DFT results

PBE+D3 predicts that InBNP in P3m1 (-0.8% biaxial strain in the (0001) plane) has a volume of 14 Å^3/atom.
PBEsol+SOC gives YGa3 intermetallic in Pm-3m a density of states within about 0.2 eV of the Fermi energy of 0.410 states/eV per atom.